Computed values

r2SCAN+rVV10 gives La6RuSe5 (C2/m) a number of electrons in occupied 4p states per Se atom of 4.5 and a Se 4p-band center vs. EF (occupied states) of -4.12 eV.
DFT-r2SCAN gives Ba2Sn(OH)8 (P2_1/c) a number of electrons in occupied 5p states per Ba atom of 5.9, an occupied Ba 5p band center relative to the valence band maximum of -9.76 eV, a number of electrons in occupied 5s states per Sn atom of 0.7, an occupied Sn 5s band center relative to the valence band maximum of -6.50 eV, a number of electrons in occupied 5p states per Sn atom of 1.0 and an occupied Sn 5p band center relative to the valence band maximum of -3.90 eV.
DFT-r2SCAN predicts that Eu5Si3H (I422) has a number of electrons in occupied 5d states per Eu atom of 1.5, a Eu 5d-band center vs. EF (occupied states) of -2.23 eV, a number of electrons in occupied 4f states per Eu atom of 6.8, a Eu 4f-band center vs. EF (occupied states) of -0.35 eV, a number of electrons in occupied 3p states per Si atom of 3.0 and a Si 3p-band center vs. EF (occupied states) of -1.62 eV.
DFT-r2SCAN gives ScAgAuAl (F-43m) a number of electrons in occupied 3d states per Sc atom of 2.0, a Sc 3d-band center vs. EF (occupied states) of -2.39 eV, a number of electrons in occupied 4d states per Ag atom of 9.8, an Ag 4d-band center vs. EF (occupied states) of -5.55 eV, a number of electrons in occupied 5d states per Au atom of 9.6 and an Au 5d-band center vs. EF (occupied states) of -5.33 eV.
DFT-r2SCAN predicts that YMnCo (Imma) has a number of electrons in occupied 4d states per Y atom of 2.4, an Y 4d-band center vs. EF (occupied states) of -1.86 eV, a number of electrons in occupied 3d states per Mn atom of 5.7, a Mn 3d-band center vs. EF (occupied states) of -2.24 eV, a number of electrons in occupied 3d states per Co atom of 7.8 and a Co 3d-band center vs. EF (occupied states) of -1.95 eV.
DFT-r2SCAN gives V12Au3Si (Pmmm) a number of electrons in occupied 3d states per V atom of 4.0, a V 3d-band center vs. EF (occupied states) of -1.55 eV, a number of electrons in occupied 5d states per Au atom of 9.4, an Au 5d-band center vs. EF (occupied states) of -6.03 eV, a number of electrons in occupied 3p states per Si atom of 3.2 and a Si 3p-band center vs. EF (occupied states) of -3.68 eV.
DFT-r2SCAN gives ScSn (Cmcm) a number of electrons in occupied 3d states per Sc atom of 1.9, a Sc 3d-band center vs. EF (occupied states) of -1.55 eV, a number of electrons in occupied 5s states per Sn atom of 1.4, a Sn 5s-band center vs. EF (occupied states) of -7.72 eV, a number of electrons in occupied 5p states per Sn atom of 3.1 and a Sn 5p-band center vs. EF (occupied states) of -2.63 eV.
DFT-r2SCAN gives Na3LiTi2O6 (C2/m) a number of electrons in occupied 3d states per Ti atom of 2.0, an occupied Ti 3d band center relative to the valence band maximum of -2.79 eV, a number of electrons in occupied 2p states per O atom of 5.1 and an occupied O 2p band center relative to the valence band maximum of -1.80 eV.
r2SCAN+rVV10 predicts that Ba2AuGaP (P2_1/m) has a number of electrons in occupied 5p states per Ba atom of 6.0, a Ba 5p-band center vs. EF (occupied states) of -14.15 eV, a number of electrons in occupied 5d states per Au atom of 9.7, an Au 5d-band center vs. EF (occupied states) of -4.87 eV, a number of electrons in occupied 4s states per Ga atom of 1.5 and a Ga 4s-band center vs. EF (occupied states) of -6.46 eV.
DFT-r2SCAN gives Nb3V8Sb (P3m1) a number of electrons in occupied 5p states per Sb atom of 3.6 and a Sb 5p-band center vs. EF (occupied states) of -4.51 eV.
DFT-r2SCAN predicts that Ba2AlNpS6 (Fm-3m) has a number of electrons in occupied 5p states per Ba atom of 6.0, a Ba 5p-band center vs. EF (occupied states) of -13.02 eV, a number of electrons in occupied 3p states per Al atom of 1.8, a number of electrons in occupied 6d states per Np atom of 2.8, a number of electrons in occupied 5f states per Np atom of 4.0 and a Np 5f-band center vs. EF (occupied states) of -1.59 eV.
DFT-r2SCAN gives Tb2CoGe2 (C2/m) a number of electrons in occupied 5d states per Tb atom of 2.2, a Tb 5d-band center vs. EF (occupied states) of -2.36 eV, a number of electrons in occupied 3d states per Co atom of 7.9, a Co 3d-band center vs. EF (occupied states) of -1.76 eV, a number of electrons in occupied 4s states per Ge atom of 1.4 and a Ge 4s-band center vs. EF (occupied states) of -8.81 eV.
DFT-r2SCAN gives Zr6TiIn (P4/mmm) a number of electrons in occupied 5p states per In atom of 2.6 and an In 5p-band center vs. EF (occupied states) of -2.24 eV.
DFT-r2SCAN predicts that Ag4Zn3Ga4 (Pmmm) has a number of electrons in occupied 4d states per Ag atom of 9.8, an Ag 4d-band center vs. EF (occupied states) of -5.34 eV, a number of electrons in occupied 3d states per Zn atom of 10, a Zn 3d-band center vs. EF (occupied states) of -7.81 eV, a number of electrons in occupied 4s states per Ga atom of 1.3 and a Ga 4s-band center vs. EF (occupied states) of -6.20 eV.
DFT-r2SCAN predicts that Fe2Ni9Sb (P4/mmm) has a number of electrons in occupied 3d states per Fe atom of 6.5, a Fe 3d-band center vs. EF (occupied states) of -3.86 eV, a number of electrons in occupied 3d states per Ni atom of 8.9, a Ni 3d-band center vs. EF (occupied states) of -2.34 eV, a number of electrons in occupied 5s states per Sb atom of 1.6 and a Sb 5s-band center vs. EF (occupied states) of -11.06 eV.
DFT-r2SCAN gives Rh2Sb (Fm-3m) a number of electrons in occupied 4d states per Rh atom of 8.5, a Rh 4d-band center vs. EF (occupied states) of -2.29 eV, a number of electrons in occupied 5s states per Sb atom of 1.5, a Sb 5s-band center vs. EF (occupied states) of -10.54 eV, a number of electrons in occupied 5p states per Sb atom of 3.1 and a Sb 5p-band center vs. EF (occupied states) of -4.48 eV.
DFT-r2SCAN predicts that Ca8Ga2Sn (C2/m) has a number of electrons in occupied 4s states per Ga atom of 1.6, a Ga 4s-band center vs. EF (occupied states) of -6.03 eV, a number of electrons in occupied 4p states per Ga atom of 3.9, a Ga 4p-band center vs. EF (occupied states) of -1.36 eV, a number of electrons in occupied 5s states per Sn atom of 1.7 and a Sn 5s-band center vs. EF (occupied states) of -7.43 eV.
DFT-r2SCAN predicts that BaGeV2O8 (C2/m) has a number of electrons in occupied 3d states per V atom of 2.9, an occupied V 3d band center relative to the valence band maximum of -2.99 eV, a number of electrons in occupied 2p states per O atom of 4.9 and an occupied O 2p band center relative to the valence band maximum of -2.09 eV.
r2SCAN+rVV10 gives C6H3ClF3NO (P2_1/c) a number of electrons in occupied 2p states per N atom of 3.5, an occupied N 2p band center relative to the valence band maximum of -6.28 eV, a number of electrons in occupied 3p states per Cl atom of 5.0, an occupied Cl 3p band center relative to the valence band maximum of -3.25 eV, a number of electrons in occupied 2p states per F atom of 5.1 and an occupied F 2p band center relative to the valence band maximum of -6.05 eV.
r2SCAN+rVV10 predicts that C9H23N3Si (P-1) has a number of electrons in occupied 2p states per N atom of 3.4, an occupied N 2p band center relative to the valence band maximum of -3.77 eV, a number of electrons in occupied 1s states per H atom of 0.7, an occupied H 1s band center relative to the valence band maximum of -5.17 eV, a number of electrons in occupied 3p states per Si atom of 1.5 and an occupied Si 3p band center relative to the valence band maximum of -3.21 eV.
DFT-r2SCAN gives La2Mg4CoPt (Amm2) a number of electrons in occupied 5d states per Pt atom of 9.2 and a Pt 5d-band center vs. EF (occupied states) of -3.53 eV.
DFT-r2SCAN predicts that La2Zn2InGa (P3m1) has a number of electrons in occupied 5d states per La atom of 2.3, a La 5d-band center vs. EF (occupied states) of -2.17 eV, a number of electrons in occupied 4f states per La atom of 0.2, a La 4f-band center vs. EF (occupied states) of -1.42 eV, a number of electrons in occupied 3d states per Zn atom of 9.9 and a Zn 3d-band center vs. EF (occupied states) of -7.40 eV.
DFT-r2SCAN predicts that CaLaON (R3m) has a number of electrons in occupied 2p states per N atom of 4.2 and an occupied N 2p band center relative to the valence band maximum of -0.43 eV.
DFT-r2SCAN gives NdRu2Si2 (I4/mmm) a number of electrons in occupied 5d states per Nd atom of 2.1, a Nd 5d-band center vs. EF (occupied states) of -2.70 eV, a number of electrons in occupied 4d states per Ru atom of 7.5, a Ru 4d-band center vs. EF (occupied states) of -2.45 eV, a number of electrons in occupied 3p states per Si atom of 2.7 and a Si 3p-band center vs. EF (occupied states) of -3.39 eV.